Simulation summary

| crystal | space group | system | functional | remark | maximum zone-center phonon frequency (no LO-TO splitting) [1/cm] |
|---|---|---|---|---|---|
| MnCuLaGe₂ | I4̄m2, tetragonal | - | PET-OMat-S (machine-learned potential) | without LO-TO splitting | 240 |
| InSiS₃ | P3̄1m, trigonal | -1% biaxial strain in the (0001) plane | HSE06+D3 | without LO-TO splitting | 607 |
| La₂NBi | P4/nmm, tetragonal | - | MACE-MPA-0 (machine-learned potential) | without LO-TO splitting | 434 |
| ordered Hf₀.₅Zr₀.₅CoAs | P4̄m2, tetragonal | on the lattice of HfZrIr2As2 | BEEF-vdW | without LO-TO splitting | 201 |
| AuNb | Pmma, orthorhombic | on the lattice of NbPt | SevenNet-0 (machine-learned potential) | without LO-TO splitting | 214 |
| FeTa₅ | P4/mmm, tetragonal | +2.4% biaxial strain in the (100) plane | HSE06 hybrid DFT | without LO-TO splitting | 208 |
| AlSc₂N₃ | P2₁/m, monoclinic | - | GGA-PBEsol | without LO-TO splitting | 704 |
| MgBiO3 | R-3 | - | GGA-PBEsol | without LO-TO splitting | 551 |
| GaTi₇N₂ | Fm3̄m, cubic | - | SevenNet-0 (machine-learned potential) | without LO-TO splitting | 459 |
| Ga2SiSe | I-42d | +1% biaxial strain in the (100) plane, other dimensions held | r2SCAN meta-GGA | without LO-TO splitting | 404 |
| NiCuMo₂ | Pmm2, orthorhombic | - | HISS | without LO-TO splitting | 275 |
| Zn₃Ca₂SrBa₆ | Cmm2, orthorhombic | - | PET-MAD-S 1.6 (machine-learned potential) | without LO-TO splitting | 133 |
| LiSrAs | P4/nmm | on the lattice of LiSrP | PET-MAD-S 1.6 (machine-learned potential) | without LO-TO splitting | 400 |
| C11b Al₂Fe | - | - | GGA-PBEsol | without LO-TO splitting | 468 |
| SnCaAg₂Cl₆ | R3, rhombohedral | on the lattice of Ag2PbSnCl6 | r2SCAN meta-GGA | without LO-TO splitting | 222 |
| ordered AuBr₁.₅Cl₀.₅ | Pm, monoclinic | at 2 GPa | rVV10 | without LO-TO splitting | 222 |